* D03 GaFe3 (Fm-3m), silver incorporated on the gallium sublattice, on 1 of 8 sublattice sites: r²SCAN substitution energy 1.80 eV
* Co3B2O6 kotoite, iron incorporated on the cobalt sublattice (site 1 of 2), on 1 of 12 sublattice sites: HSE06 (remark: not the ground state) substitution energy 0.04 eV
* GaAg3Au3 (P63/m), germanium incorporated on the gallium sublattice, on 1 of 4 sublattice sites: BEEF-vdW (remark: doubtful) substitution energy 0.47 eV
* Cu4Ca2SiGe (P-3m1), palladium incorporated on the copper sublattice (next to 3 Cu and 3 Si), on 1 of 16 sublattice sites: r²SCAN+SOC (remark: doubtful: it includes the strain energy of another functional's geometry) substitution energy -0.89 eV
* Cu3CaO4 (Cmmm), barium incorporated on the calcium sublattice, on 1 of 4 sublattice sites: BEEF-vdW (remark: doubtful: it includes the strain energy of another functional's geometry) substitution energy 0.46 eV
* Ti2Ni-type RhHf2, titanium incorporated on the hafnium sublattice (6-fold site), on 1 of 16 sublattice sites: HSE06 substitution energy 0.06 eV
* Ti5WC4Si2 (P3m1), germanium incorporated on the silicon sublattice (next to 6 Ti), on 1 of 8 sublattice sites: SevenNet-0 (machine-learned potential) substitution energy -0.28 eV
* Pb6Se5Te (P-3m1), bismuth incorporated on the lead sublattice (site 1 of 3), on 1 of 18 sublattice sites: HSE06 (remark: doubtful: it includes the strain energy of another functional's geometry) substitution energy 1.21 eV
* HfCu2Al (P63/mmc), Sn substituting for Al, 1 in 8: HSE06 (remark: doubtful: it includes the strain energy of another functional's geometry) substitution energy 0.28 eV
* LuH2O2Cl (Pnma), bromine incorporated on the chlorine sublattice, on 1 of 8 sublattice sites: PBEsol+D3(BJ) (remark: doubtful: it includes the strain energy of another functional's geometry) substitution energy 0.49 eV
* ZnAg2Mg (Fm-3m), gallium incorporated on the magnesium sublattice, on 1 of 8 sublattice sites: PET-MAD-S 1.6 (machine-learned potential) substitution energy 0.64 eV
* BaMg2SbBi (P3m1), tin incorporated on the antimony sublattice, on 1 of 9 sublattice sites: r²SCAN (remark: doubtful) substitution energy 1.76 eV
* ScAu (Pm-3m), Hf substituting for Sc, 1 in 16: SevenNet-l3i5 (machine-learned potential) substitution energy 0.61 eV
* monoclinic magnesium tungstate, titanium incorporated on the tungsten sublattice, on 1 of 8 sublattice sites: HSE06 substitution energy 1.97 eV
* Zn2PdBa (R3m), gallium incorporated on the zinc sublattice (site 2 of 2), on 1 of 16 sublattice sites: r²SCAN substitution energy -0.28 eV
* NiSi (Pmmn), Zn substituting for Si, 1 in 16: HSE06 substitution energy 0.24 eV
* cobalt phosphoselenide (Pca21), sulfur incorporated on the phosphorus sublattice, on 1 of 8 sublattice sites: HSE06 (remark: doubtful: it includes the strain energy of another functional's geometry) substitution energy 1.02 eV
* LaCoNi (P-6m2), Au substituting for Co, 1 in 8: MACE-MPA-0 (machine-learned potential) substitution energy -1.12 eV
* chalcopyrite cadmium germanium arsenide, zinc incorporated on the cadmium sublattice, on 1 of 10 sublattice sites: HSE06 substitution energy -0.21 eV
* β-AuTi3 (Pm-3n), cobalt incorporated on the titanium sublattice, on 1 of 24 sublattice sites: r²SCAN substitution energy 0.57 eV
* VMo3S6Se2 (Imm2), tellurium incorporated on the selenium sublattice, on 1 of 4 sublattice sites: LDA (remark: doubtful: it includes the strain energy of another functional's geometry) substitution energy 0.83 eV
* BaSb3 (C2/m), germanium incorporated on the antimony sublattice (3-fold site), on 1 of 24 sublattice sites: r²SCAN+SOC (remark: doubtful: it includes the strain energy of another functional's geometry) substitution energy 0.30 eV
* Mn5Si3-type Zr5Si3 (P63/mcm), indium incorporated on the zirconium sublattice (15-fold site), on 1 of 20 sublattice sites: PBEsol substitution energy 1.82 eV
* ZrHf4S5Se5 (Cm), phosphorus incorporated on the selenium sublattice (site 5 of 5), on 1 of 10 sublattice sites: vdW-DF-C09 (remark: doubtful: it includes the strain energy of another functional's geometry) substitution energy 2.03 eV